Calculated properties

Q: What does r2SCAN+rVV10 give for InCl3 adsorbed on bare β-Ga2O3(010) (coverage 0.73 per nm², intact) (remark: partly dissociated, with a bond stretched by over 18%; the surface is metastable, as it has a lower form; a bond of the surface opens)?
A: The deformation energy of the substrate is 1.36 eV, the energy cost of distorting the adsorbate from its free geometry to its adsorbed geometry is 1.65 eV, the interaction energy (E_int) of the distorted fragments, adsorbate and surface is -6.87 eV, the nonlocal correlation contribution to the adsorption energy (dispersion) is -0.46 eV, the ΔZPE of adsorption is 0.04 eV and the highest harmonic wavenumber of the adsorbate is 388 cm^-1.

Task: estimate the r2SCAN+rVV10 result for Mo(C6H6)2 adsorbed on the Ru(0001)(2×2)-O surface with O in hcp hollows at 1/4 ML (non-dissociative adsorption, θ = 0.99 nm⁻²) (remark: at best metastable, as a reacted form is lower in r2SCAN+rVV10).
Answer: deformation energy of the substrate 0.01 eV, energy cost of distorting the adsorbate from its free geometry to its adsorbed geometry 0.03 eV, interaction energy (E_int) of the distorted fragments, adsorbate and surface -1.49 eV and nonlocal correlation contribution to the adsorption energy (dispersion) -0.70 eV

Q: What does r2SCAN+rVV10 give for MeOH adsorbed on GaN(0001), with NH2 on three in four of the top Ga atoms and NH3 on the rest (non-dissociative adsorption, θ = 0.95 nm⁻²) (remark: the slab has an unscreened polarization field)?
A: The deformation energy of the substrate is 0.08 eV, the energy cost of distorting the adsorbate from its free geometry to its adsorbed geometry is 0.01 eV, the interaction energy (E_int) of the distorted fragments, adsorbate and surface is -0.53 eV, the nonlocal correlation contribution to the adsorption energy (dispersion) is -0.14 eV, the ΔZPE of adsorption is 0.04 eV and the highest harmonic wavenumber of the adsorbate is 3302 cm^-1.

Task: estimate the r2SCAN+rVV10 result for tBuCOOH adsorbed on α-cristobalite SiO2(101) with 2.4 OSiMe3 and 2.4 OH per nm² (non-dissociative adsorption, θ = 0.61 nm⁻²) (remark: one of several forms of this termination; at best metastable, as a reacted form is lower in r2SCAN+rVV10).
Answer: deformation energy of the substrate 0.11 eV, energy cost of distorting the adsorbate from its free geometry to its adsorbed geometry 0.03 eV, interaction energy (E_int) of the distorted fragments, adsorbate and surface -0.87 eV and nonlocal correlation contribution to the adsorption energy (dispersion) -0.37 eV

Task: estimate the r2SCAN+rVV10 result for MoF6 on TiN(111) with the next N layer replaced by a full layer of O (non-dissociative adsorption, θ = 1.08 nm⁻²) (remark: an idealized termination; a bond of the surface opens).
Answer: deformation energy of the substrate 2.78 eV, energy cost of distorting the adsorbate from its free geometry to its adsorbed geometry 1.57 eV, interaction energy (E_int) of the distorted fragments, adsorbate and surface -6.00 eV and nonlocal correlation contribution to the adsorption energy (dispersion) -0.20 eV

Task: estimate the r2SCAN+rVV10 result for imidazole adsorbed on Si(100)-(2×1), with one Cl on each dimer atom (non-dissociative adsorption, θ = 0.85 nm⁻²) (remark: a bond of the surface opens).
Answer: deformation energy of the substrate 2.64 eV, energy cost of distorting the adsorbate from its free geometry to its adsorbed geometry 0.12 eV, interaction energy (E_int) of the distorted fragments, adsorbate and surface -3.27 eV and nonlocal correlation contribution to the adsorption energy (dispersion) -0.43 eV

Task: estimate the r2SCAN+rVV10 result for C2H2 on hydroxylated monoclinic HfO2(-111) with 2.3 terminal and 2.3 bridging OH per nm² (non-dissociative adsorption, θ = 0.76 nm⁻²) (remark: a bond of the surface opens).
Answer: deformation energy of the substrate 1.54 eV, energy cost of distorting the adsorbate from its free geometry to its adsorbed geometry 2.49 eV, interaction energy (E_int) of the distorted fragments, adsorbate and surface -4.75 eV, nonlocal correlation contribution to the adsorption energy (dispersion) -0.22 eV, ΔZPE of adsorption 0.13 eV and highest harmonic wavenumber of the adsorbate 3123 cm^-1

Task: estimate the r2SCAN+rVV10 result for MeNH2 adsorbed on bare cubic TaN(100), distorted (non-dissociative adsorption, θ = 0.65 nm⁻²) (remark: the thin slab distorts; the surface is metastable, as it has a lower form).
Answer: deformation energy of the substrate 0.10 eV, energy cost of distorting the adsorbate from its free geometry to its adsorbed geometry 0.02 eV, interaction energy (E_int) of the distorted fragments, adsorbate and surface -1.68 eV and nonlocal correlation contribution to the adsorption energy (dispersion) -0.28 eV

Q: What does r2SCAN+rVV10 give for HF adsorbed on bare Ge(100), with buckled dimers (p(2×2)) (coverage 0.78 per nm², intact)?
A: The deformation energy of the substrate is 0.03 eV, the energy cost of distorting the adsorbate from its free geometry to its adsorbed geometry is 0.01 eV, the interaction energy (E_int) of the distorted fragments, adsorbate and surface is -0.36 eV, the nonlocal correlation contribution to the adsorption energy (dispersion) is -0.06 eV, the ΔZPE of adsorption is 0.04 eV and the highest harmonic wavenumber of the adsorbate is 3614 cm^-1.

Task: estimate the r2SCAN+rVV10 result for GaEt3 adsorbed on β-Si3N4(0001) with 6.0 OH and 6.0 NH per nm² (non-dissociative adsorption, θ = 0.67 nm⁻²) (remark: the surface is metastable, as it has a lower form).
Answer: deformation energy of the substrate 0.11 eV, energy cost of distorting the adsorbate from its free geometry to its adsorbed geometry 0.11 eV, interaction energy (E_int) of the distorted fragments, adsorbate and surface -1.16 eV and nonlocal correlation contribution to the adsorption energy (dispersion) -0.53 eV

Task: estimate the r2SCAN+rVV10 result for pyrrole adsorbed on bare Mo(110) (non-dissociative adsorption, θ = 0.89 nm⁻²).
Answer: deformation energy of the substrate 0.28 eV, energy cost of distorting the adsorbate from its free geometry to its adsorbed geometry 2.86 eV, interaction energy (E_int) of the distorted fragments, adsorbate and surface -5.63 eV and nonlocal correlation contribution to the adsorption energy (dispersion) -0.56 eV

Task: estimate the r2SCAN+rVV10 result for Ti(OiPr)4 adsorbed on bare Ir(111) (non-dissociative adsorption, θ = 0.63 nm⁻²).
Answer: deformation energy of the substrate 0.28 eV, energy cost of distorting the adsorbate from its free geometry to its adsorbed geometry 0.68 eV, interaction energy (E_int) of the distorted fragments, adsorbate and surface -3.64 eV and nonlocal correlation contribution to the adsorption energy (dispersion) -1.51 eV

Q: What does r2SCAN+rVV10 give for hydrogen adatom on the clean InAs (110) surface (coverage of 0.64 × 10¹⁴ cm⁻²)?
A: The deformation energy of the substrate is 1.29 eV, the interaction energy (E_int) of the distorted fragments, adsorbate and surface is -3.10 eV, the nonlocal correlation contribution to the adsorption energy (dispersion) is -0.02 eV, the ΔZPE of adsorption is 0.20 eV and the highest harmonic wavenumber of the adsorbate is 2156 cm^-1.

Q: What does r2SCAN+rVV10 give for acetic acid adsorbed on a free monolayer of WS2 (non-dissociative adsorption, θ = 0.72 nm⁻²)?
A: The deformation energy of the substrate is 0.00 eV, the energy cost of distorting the adsorbate from its free geometry to its adsorbed geometry is 0.00 eV, the interaction energy (E_int) of the distorted fragments, adsorbate and surface is -0.31 eV and the nonlocal correlation contribution to the adsorption energy (dispersion) is -0.21 eV.

Q: What does r2SCAN+rVV10 give for O3 adsorbed on bare bixbyite Y2O3(111) (coverage 0.52 per nm², intact) (remark: the gap nearly closes, so it's sensitive to the cell and method)?
A: The deformation energy of the substrate is 1.28 eV, the energy cost of distorting the adsorbate from its free geometry to its adsorbed geometry is 0.45 eV, the interaction energy (E_int) of the distorted fragments, adsorbate and surface is -3.69 eV, the nonlocal correlation contribution to the adsorption energy (dispersion) is -0.19 eV, the ΔZPE of adsorption is 0.02 eV and the highest harmonic wavenumber of the adsorbate is 1139 cm^-1.

Q: What does r2SCAN+rVV10 give for MoO2Cl2 adsorbed on monolayer WSe2 (freestanding) (non-dissociative adsorption, θ = 0.66 nm⁻²)?
A: The deformation energy of the substrate is 0.00 eV, the energy cost of distorting the adsorbate from its free geometry to its adsorbed geometry is 0.01 eV, the interaction energy (E_int) of the distorted fragments, adsorbate and surface is -0.44 eV, the nonlocal correlation contribution to the adsorption energy (dispersion) is -0.31 eV, the ΔZPE of adsorption is 0.01 eV and the highest harmonic wavenumber of the adsorbate is 1030 cm^-1.